DFT results

Calculations on C8H5NiS5 (space group P21) (at 6 GPa) with PBEsol+DMFT yield a max. long-lived d moment (PM state) of 0.114 μB, a largest instantaneous d-shell magnetic moment of 0.948 μB and a quasi-particle mass in units of the bare band mass of 1.069.